DFT results

1. orthorhombic PtZrSi2 [Pmn21]: MACE-MPA-0 (machine-learned potential) bulk modulus 151 GPa